{"formula": "amorphous In-Ga-Zn-O (In:Ga:Zn = 2:1:1)", "case": "In atom (bonded to 6 O; 3.49 Å from the defect) at interstitial H (charge +1; as a hydroxyl; nearest metals Zn at 2.4 Å, Ga at 2.5 Å, In at 2.7 Å, Zn at 2.8 Å and Ga at 3.1 Å)", "xc": "r²SCAN", "remark": "such values missed their lab check, which had only other elements; a learned potential made the glass", "quadrupole coupling C_Q of ¹¹⁵In [MHz]": 238, "field-gradient asymmetry η": 0.88}
{"formula": "monoclinic (P21/c) HfO2 with Gd on 6.25% of the cation sites and compensating vacancies on 1.56% of the O sites", "case": "stress-free, one quasi-random Hf30Gd2O63 cell", "xc": "HSE", "remark": "not checked against measurements; 4f levels left out", "calculated band gap (counting any defect levels) [eV]": 5.5}
{"formula": "NH adsorbed on Co/Si-terminated CoSi2(110)", "xc": "r2SCAN+rVV10//rev-vdW-DF2", "remark": "the same calculation in rev-vdW-DF2 missed its lab check", "formation energy (against NH3(g) and H2(g)) [eV]": -0.73}
{"formula": "interstitial Sb in organosilicate glass (SiCOH) with a CH3/Si ratio of 2/3", "case": "q = -1, midgap Fermi level, mean over the most stable site in each supercell", "xc": "PBEsol on r2SCAN geometries", "remark": "not checked against measurements; the glass is a bond-switching model", "solution energy (against bulk Sb) [eV]": 3.68, "solution energy (against a free Sb atom) [eV]": 0.58}
{"formula": "amorphous InGaZnO4 with a low mass density of 4.75 g cm⁻³", "case": "Zn atom (bonded to 5 O at 1.90 to 2.37 Å), non-defective cell, melt-quench realization 2", "xc": "HSE06 on r2SCAN geometries", "remark": "such values missed their lab check; a learned potential made the glass", "quadrupole coupling C_Q of ⁶⁷Zn [MHz]": 16.3}
{"formula": "Al(CH3CH(CH2)CH3)2(acac) adsorbed on Al-terminated θ-CuAl2(001)", "case": "acac: acetylacetonate", "xc": "detailed balance with unit sticking on optB88-vdW//rev-vdW-DF2", "remark": "the same calculation in rev-vdW-DF2 missed its lab check on binding energies", "log10 of the desorption rate constant in s⁻¹ (200 °C)": -3.1, "log10 of the desorption rate constant in s⁻¹ (300 °C)": 1.1, "log10 of the desorption rate constant in s⁻¹ (400 °C)": 4.1}
{"formula": "CHF3 on (2×1) Si0.5Ge0.5(100) with the dimer dangling bonds saturated by chlorine, one Cl per dimer atom", "case": "undissociated, 0.82 molecules/nm²", "xc": "rev-vdW-DF2//r2SCAN+rVV10", "remark": "not checked against measurements; one random arrangement of the alloy", "adsorption energy (negative if bound) [eV]": -0.15}
{"formula": "Ge(100)-(2×1):H with one H bonded to each Ge of every dimer", "case": "band of the antisymmetric C-H stretch of CH3 bonded to N (2 modes per cell) at the reacting site after the step Ge-H* + SiMe3(NMe2) → Ge-NMe2* + SiHMe3, lateral cell size 1.3 nm²", "xc": "GGA-PBEsol", "remark": "not checked against measurements; the product may have lower forms; rough, from few k-points", "infrared intensity (per cell, summed over both in-plane directions) [km/mol]": 18}
{"formula": "C", "sg": "Fd-3m", "case": "Pd on C's site", "xc": "HSE", "zero phonon line (electron capture at charge +1) [eV]": 3.03, "relaxation energy (electron capture at charge +1) [eV]": 0.29, "mean phonon energy (electron capture at charge +1) [meV]": 85, "lower bound on the Huang Rhys factor (electron capture at charge +1)": 3.4, "classical barrier to nonradiative capture (electron capture at charge +1) [eV]": 6.43, "emission peak if radiative (electron capture at charge +1) [eV]": 2.74}
{"formula": "CF4 adsorbed on Si(110), with one H on each top Si atom", "case": "coverage 0.80 per nm², intact", "xc": "rev-vdW-DF2//r2SCAN+rVV10", "remark": "not checked against measurements", "adsorption energy (negative if bound) [eV]": -0.12}
{"formula": "BiReO4", "sg": "Cmcm", "case": "r2SCAN structure, axes a < c < b", "xc": "HSE", "ballistic conductance per area (across the (001) plane) [×10¹⁵ S/m²]": 0.301, "ballistic conductance per area (across the (100) plane) [×10¹⁵ S/m²]": 0.380, "ballistic conductance per area (across the (010) plane) [×10¹⁵ S/m²]": 0.0374, "ballistic conductance per area (across the (110) plane) [×10¹⁵ S/m²]": 0.372, "ballistic conductance per area (across the (101) plane) [×10¹⁵ S/m²]": 0.448, "ballistic conductance per area (across the (011) plane) [×10¹⁵ S/m²]": 0.283}
{"formula": "Mn at the grain boundary of a Σ7 (321)[-111] symmetric tilt bicrystal of fcc Rh", "case": "solute coverage 1.23 atoms/nm²", "xc": "r²SCAN", "remark": "this method missed its lab check", "segregation energy from its most stable site in bulk Rh (negative if bound) (most stable site) [eV]": -0.07}
{"formula": "ZrO2 (amorphous)", "case": "reaction Zr-O + H2 → Zr-H + H-O of one molecule with one Zr-O bond, at one 2.16 Å bond picked for a low product, with the attacked Zr bonded to 6 O, and the leaving O to 3 Zr at angles of 101° and 102° to the bond, at the transition state", "xc": "r2SCAN+rVV10", "remark": "a learned potential made the glass; other bonds change too; the attacked bond doesn't fully break", "Bader charge of the attacked Zr [e]": 2.65, "Bader charge of the leaving O [e]": -1.30, "Bader charge of the molecule's attacking H [e]": -0.31, "Bader charge of the transferred H [e]": 0.27}
{"formula": "Al(CH3CH(CH2)CH3)2Cp adsorbed on Al/Co-terminated CoAl(110)", "xc": "rev-vdW-DF2", "C-H bond length within the adsorbate [Å]": 1.17, "longest C-C bond length within the adsorbate [Å]": 1.55}
{"formula": "SiO2(101) (α-cristobalite, single SiOH: 4.9 nm⁻²)", "case": "C atom (bonded to 3 H and N; one of 6 alike) of intact adsorbed Al(NMe2)3, θ = 0.61 nm⁻²", "xc": "HSE06 ΔSCF on r2SCAN+rVV10 geometries", "remark": "not checked against measurements; at best metastable, as a reacted form is lower", "core-level C 1s binding-energy shift (relative to C bonded to 3 H and N in gaseous Al(NMe2)3) [eV]": -0.20}
{"formula": "atomic F adsorbate on a bare monoclinic WO3(001) slab", "case": "θ = 0.92 nm⁻²", "xc": "HSE06-D3//r2SCAN+rVV10", "remark": "not checked against measurements; the program warned about an electronic state; a self-trapped state could be lower; the gap nearly closes, so it's sensitive to the cell and method", "adsorption energy (negative if bound) [eV]": -0.79, "adsorption energy (against half a free F2 molecule) [eV]": -0.02}